DFT results

BaTiTe2H2 [Pmm2] (+0.75% biaxial strain in the (100) plane) was studied in PBE, where its lattice constant a equals 3.831 Å, its lattice constant b equals 4.232 Å, its lattice constant c equals 7.642 Å, its density equals 5.929 g/cm³, its mean distance to the nearest neighbour equals 2.361 Å and its shortest distance from H to its first shell of neighbours equals 1.810 Å.

Within PET-OMat-S (machine-learned potential), V3Mn3Sn2 [P-6m2] (-0.8% biaxial strain in the (0001) plane) is found to have a volume of 14.4 Å³ per atom.

Within r2SCAN, WC-type HfS [P-6m2] (remark: doubtful) is found to have a density of states within about 0.2 eV of the Fermi level of 0.062 states/eV per atom.

Sc3AlO6 [Cm] (pressure: 4 GPa) was studied in PET-OMAD-S+D3(BJ) (machine-learned potential), where its volume equals 11.1 Å³ per atom.

CaSnO2 [P4mm] was studied in rev-vdW-DF2 (remark: doubtful), where its hole mass (harmonic mean over directions) equals 1.073 m_e.

WMo2S6 [Cm] (uniaxial [010] strain of -1.5%) was studied in PBE+D3(BJ), where its lattice constant a equals 15.09 Å, its lattice constant b equals 3.107 Å, its lattice constant c equals 7.056 Å, its density equals 6.134 g/cm³, its mean distance to the nearest neighbour equals 2.394 Å and its shortest distance from W to its first shell of neighbours equals 2.397 Å.

Within PBE, ZnMnS2 [P3m1] is found to have a formation energy of -0.64 eV per atom.

CaMgF4 [Pmn21] was studied in PBE+D3, where its volume equals 11.5 Å³ per atom.

Within PBE, ordered SrHf0.5Zr0.5O3 [P4/mbm] (biaxial ε∥ = -2.4%, (001) plane) is found to have a calculated band gap of 3.88 eV.

CaZnFe4O8 [R3m] was studied in PBE, where its lattice constant a equals 5.945 Å, its lattice constant c equals 15.48 Å, its density equals 4.802 g/cm³, its mean distance to the nearest neighbour equals 1.971 Å, its shortest distance from Fe to its first shell of neighbours equals 1.915 Å and its longest distance from Fe to its first shell of neighbours equals 2.219 Å.

Within r2SCAN, C16 Zr2Rh (-2.25% (001) biaxial strain, out-of-plane dimension fixed) is found to have a density of states within about 0.2 eV of the Fermi level of 1.208 states/eV per atom, an energy relative to the unstrained cell of 21.43 meV/atom and a mean in-plane stress, positive in tension of -8.104 GPa.

Within HSE06@PBE, wurtzite CdSe [P63mc] (+3% uniaxial strain along [0001], other dimensions held) is found to have a calculated smallest direct gap of 1.308 eV. Measurements on unstrained CdSe (hexagonal, P63mc) find a band gap of 1.7 eV.

Cd4TeS3 [P-43m] (+2.4% uniaxial strain along [111], other dimensions held) was studied in Stillinger-Weber (force field) (remark: without LO-TO splitting), where its highest zone-center phonon equals 359 cm⁻¹.

tetragonal zirconium oxide sulfide [P4/nmm] (biaxial ε∥ = +2%, (001) plane) was studied in r2SCAN, where its lowest optical phonon at the zone centre (negative if imaginary) equals 159.3 cm⁻¹, its mean electronic relative permittivity equals 9.277 and its long-wavelength refractive index (mean over directions) equals 3.046.

Within Tersoff (force field), GeSi3 [R3m] (at 3 GPa) is found to have a lowest optical phonon at the zone centre (negative if imaginary) of 143.6 cm⁻¹.

hcp elemental ruthenium [P63/mmc] was studied in GFN1-xTB (tight binding), where its elastic constant C44 equals 130.5 GPa. As measured, Ru (P63/mmc) has a C44 of 189.2 GPa (hexagonal, single crystal, 293 K, ultrasonic).

Within PBEsol, MnPtPdNi [Pmmm] (under +3.6% shear between [001] and [100]) is found to have a density of states within about 0.2 eV of the Fermi level of 0.959 states/eV per atom, a mean Fermi velocity of 3.146 10⁵ m/s, a spin polarisation near the Fermi level of 7.92 %, a largest spin moment on one atom of 3.489 μB, an energy relative to the unstrained cell of 6.467 meV/atom and a shear stress of 4.343 GPa.

CsPbBr2I [P4/mmm] (uniaxial [110] strain of -0.8%) was studied in PET-MAD-S 1.6 (machine-learned potential), where its volume equals 44.7 Å³ per atom.

CoCu5Sn6 [P-3m1] was studied in PBE, where its density of states within about 0.4 eV of the Fermi level equals 0.458 states/eV per atom.

KCa4AsO3 [P-6m2] (-2% biaxial strain in the (10-10) plane) was studied in HSE06@PBE, where its calculated smallest direct gap equals 2.283 eV.

Within r2SCAN, Ga3PAs2 [Cc] (biaxial ε∥ = +1.5%, (010) plane) is found to have a lattice constant a of 6.950 Å, a lattice constant b of 11.78 Å, a lattice constant c of 6.949 Å, a density of 4.829 g/cm³, a mean distance to the nearest neighbour of 2.407 Å and a shortest distance from P to its first shell of neighbours of 2.378 Å.

Within PBEsol, ThZn2 [P6/mmm] (under +1.2% shear between [1-100] and [11-20]) is found to have a lowest optical phonon at the zone centre (negative if imaginary) of 111.1 cm⁻¹.

Within PBEsol, Hf3Si3N8 [C2] is found to have a volume of 11.5 Å³ per atom.

Within rVV10, LuNbZr2H6 [Amm2] (pressure: 1.5 GPa) is found to have a lattice constant a of 5.880 Å, a lattice constant b of 3.056 Å, a lattice constant c of 11.96 Å, a density of 7.056 g/cm³, a mean distance to the nearest neighbour of 1.989 Å and a mean distance from the Lu site to its 6 nearest neighbours of 2.142 Å.